Calculated properties

Within r²SCAN+rVV10 + SOC, isolated In adatom on an unsupported 1T-ZrS₂ monolayer (remark: a shallow level, mostly set by the cell's size; depends on the cell's size; such values missed their lab check) is found to have a (0/+) CTL above the VBM of 1.28 eV, a (0/+) CTL below the CBM of 0.21 eV and a defect level ε(+1/0) with respect to the vacuum level of -5.48 eV.
Within r²SCAN with HSE06 band edges, the Znᵢ defect in rhombohedral lanthanum aluminum oxide (remark: a lower state may be missing; r2SCAN misplaces the host's 4f levels; the host's gap may be too narrow) is found to have a (+/2+) CTL above the VBM of 4.30 eV and a (+/2+) CTL below the CBM of 1.02 eV.
Within G0W0 from r²SCAN + r²SCAN+rVV10 relaxation energies, the As_Mg defect in ordered Mg₀.₇₅Cd₀.₂₅Te [P4̄3m, #215] (alloy with an ordered atomic arrangement) (remark: spin-orbit coupling matters here, and is left out; the host's gap may be too narrow; not converged with the cell's size; not checked against measurements) is found to have a (0/+) CTL above the VBM of 2.04 eV and a (-/0) CTL above the VBM of 2.44 eV.
K on Sc's site in ScAl7N8 [Cm] (an ordered alloy) was studied in DD-RSH-CAM, where its (+/2+) CTL above the VBM equals 1.37 eV, its (+/2+) CTL below the CBM equals 4.64 eV, its (0/+) CTL above the VBM equals 2.07 eV, its (0/+) CTL below the CBM equals 3.94 eV, its (-/0) CTL above the VBM equals 2.60 eV and its (-/0) CTL below the CBM equals 3.40 eV.
Within r²SCAN with HSE06 band edges, the Pt_Al defect in ordered Ga₀.₂₅Al₀.₇₅P [P4̄3m, #215] (alloy with an ordered atomic arrangement) (remark: spin-orbit coupling matters here, and is left out; less sure for a partly filled d or f shell; a charge may not be stable) is found to have a (+/2+) CTL above the VBM of 0.19 eV, a (+/2+) CTL below the CBM of 2.12 eV, a (2-/-) CTL above the VBM of 2.04 eV and a (2-/-) CTL below the CBM of 0.26 eV.
Within HISS, the Fe_Zr defect in monoclinic zirconium oxide (N↑ − N↓ equivalent to 5 μB at q = -1 and 4 μB at q = -2) (remark: this method missed its lab check) is found to have a (2-/-) CTL above the VBM of 3.71 eV and a (2-/-) CTL below the CBM of 2.42 eV.
vanadium on W's site in free-standing monolayer WSi2N4 was studied in r²SCAN+rVV10 (remark: such values missed their lab check), where its (-/0) CTL above the VBM equals 0.52 eV, its (-/0) CTL below the CBM equals 1.72 eV and its defect level ε(0/-1) with respect to the vacuum level equals -4.70 eV.
The Bi_Mo defect in 2H-molybdenum(IV) telluride was studied in DD-RSH-CAM (remark: spin-orbit coupling matters here, and is left out; this method missed its lab check), where its (2-/-) CTL above the VBM equals 0.78 eV and its (2-/-) CTL below the CBM equals 0.36 eV.
Within DD-r²SCAN, the B_Si–N_O pair in alpha-quartz silicon(IV) oxide [P3₂21, #154] (global-minimum configuration found for each charge state) (remark: the spin is unsure; its two charges lie on unlike sites or axes; not checked against measurements) is found to have a (0/+) CTL above the VBM of 3.75 eV, a pressure dependence of the (+1/0) level above EV, d(ET − EV)/dP of 117 meV/GPa and a pressure coefficient of the (+1/0) transition level relative to the conduction band, as depth below the CBM of 12 meV/GPa.
Within DD-r²SCAN, the Al_Hf–V_O pair in monoclinic hafnium dioxide [P2₁/c, #14] (O site, CN = 4 (Hf), d_avg = 2.20 Å, M = 1 μB (q = 0), 0 μB (q = -1), metastable at q = 0) is found to have a (-/0) CTL above the VBM of 4.67 eV and a (-/0) CTL below the CBM of 1.91 eV.
The Ga_Mg–Ti_Mg pair in periclase (magnesium monoxide) (global-minimum configuration found for each charge state) was studied in HSE06 hybrid DFT (remark: not checked against measurements), where its (-/+) CTL above the VBM equals 5.58 eV, its pressure dependence of the (+1/-1) level above EV, d(ET − EV)/dP equals 41 meV/GPa and its pressure coefficient of the (+1/-1) transition level relative to the conduction band, as depth below the CBM equals 23 meV/GPa.
Within G0W0 from r²SCAN + r²SCAN relaxation energies, Ru on Ti's site in rhombohedral BaTiO3 [R3m] (remark: less sure for a partly filled d or f shell; a charge may not be stable; the host's gap is unsure; not converged with the cell's size; not checked against measurements) is found to have a (2-/-) CTL above the VBM of 2.77 eV.
The As_Si–Pt_Si pair in diamond cubic elemental silicon [Fd3̄m, #227] (global-minimum configuration found for each charge state) was studied in r2SCAN meta-GGA, where its (0/+) CTL above the VBM equals 0.42 eV, its pressure dependence of the (+1/0) level above EV, d(ET − EV)/dP equals 1 meV/GPa and its pressure coefficient of the (+1/0) transition level relative to the conduction band, as depth below the CBM equals -19 meV/GPa.
Within r²SCAN+rVV10 with HSE06 band edges, the Nb_As defect in arsenic(III) selenide [C2/m, #12] (4i Wyckoff site, 6 Se neighbours, mean distance 2.68 Å) (remark: less sure for a partly filled d or f shell; a charge may not be stable; this method missed its lab check) is found to have a (+/2+) CTL above the VBM of 0.64 eV, a (+/2+) CTL below the CBM of 0.42 eV, a (0/+) CTL above the VBM of 0.67 eV, a (0/+) CTL below the CBM of 0.39 eV, a (-/0) CTL above the VBM of 0.80 eV and a (-/0) CTL below the CBM of 0.26 eV.
Ge on Al's site next to a vacancy of N in wurtzite AlN [P63mc] (net spin 0 μB at charge +2 and 1 μB at charge +1) was studied in HSE06 hybrid DFT, where its (+/2+) CTL above the VBM equals 3.01 eV and its (+/2+) CTL below the CBM equals 2.58 eV.
Within r2SCAN meta-GGA, the Se_O defect in bixbyite indium sesquioxide [Ia3̄, #206] (N↑ − N↓ equivalent to 1 μB at q = +5 and 0 μB at q = +4) (remark: it has rearranged away from the named sites; one charge is never the lowest (negative U); an unsure charge correction; one charge would lose its carrier to a band; the host itself traps this carrier about as well; this method missed its lab check) is found to have a (4+/5+) CTL above the VBM of -0.52 eV and a (4+/5+) CTL below the CBM of 2.18 eV.
The Re_Ga defect in ordered Ga₀.₇₅Al₀.₂₅P [P4̄3m, #215] (alloy with an ordered atomic arrangement) was studied in r²SCAN with HSE06 band edges (remark: spin-orbit coupling matters here, and is left out; less sure for a partly filled d or f shell), where its (0/+) CTL above the VBM equals 0.64 eV, its (0/+) CTL below the CBM equals 1.65 eV, its (-/0) CTL above the VBM equals 1.88 eV and its (-/0) CTL below the CBM equals 0.41 eV.
Within PBEsol on r²SCAN geometries, Sn interstitial in a-SiBCN with 8% H (averaged over the lowest-energy site in each cell) (remark: not checked against measurements; the glass is a bond-switching model; the guest binds to a flaw of the glass in some cells; a charge between them is left out, as it didn't stay on the guest; inside a band) is found to have a (2+/4+) CTL above the VBM of -0.39 eV.
the Co interstitial embedded within the layer of free-standing monolayer InSe was studied in r²SCAN+rVV10 + SOC (remark: such values missed their lab check), where its (-/0) CTL above the VBM equals 1.92 eV, its (-/0) CTL below the CBM equals 0.12 eV and its defect level ε(0/-1) with respect to the vacuum level equals -4.32 eV.
Within r²SCAN+rVV10, Fe_Pt defect in a free-standing 1T-PtS₂ monolayer (remark: such values missed their lab check) is found to have a (0/+) CTL above the VBM of 0.02 eV, a (0/+) CTL below the CBM of 2.04 eV, a defect level ε(+1/0) with respect to the vacuum level of -6.66 eV, a (-/0) CTL above the VBM of 1.52 eV, a (-/0) CTL below the CBM of 0.55 eV and a defect level ε(0/-1) with respect to the vacuum level of -5.16 eV.
The Cl_C defect in 3C-carborundum (N↑ − N↓ equivalent to 0 μB at q = +3 and 1 μB at q = +2) was studied in HSE06 hybrid DFT, where its (2+/3+) CTL above the VBM equals 1.43 eV and its (2+/3+) CTL below the CBM equals 0.79 eV.
Within r²SCAN with HSE06 band edges, Au on Te's site in alpha-TeO2 [P41212] (remark: spin-orbit coupling matters here, and is left out; less sure for a partly filled d or f shell; the host's gap may be too narrow) is found to have a (-/+) CTL above the VBM of 1.07 eV, a (-/+) CTL below the CBM of 3.10 eV, a (2-/-) CTL above the VBM of 2.31 eV, a (2-/-) CTL below the CBM of 1.85 eV, a (3-/2-) CTL above the VBM of 2.66 eV and a (3-/2-) CTL below the CBM of 1.51 eV.
Within G0W0 from r²SCAN + r²SCAN+rVV10 relaxation energies, the Ru_Ge defect in cristobalite-like germanium(IV) selenide [I4̄2d, #122] (remark: less sure for a partly filled d or f shell; a lower state may be missing; not converged with the cell's size; not checked against measurements) is found to have a (-/0) CTL above the VBM of 1.67 eV.
Within DD-PBE0 on r²SCAN geometries, Ge_i in amorphous AlN (averaged over the lowest-energy site in each cell) (remark: not checked against measurements; a learned potential made the glass; a charge between them is left out, as it didn't stay on the guest) is found to have a (2+/4+) CTL above the VBM of 0.93 eV.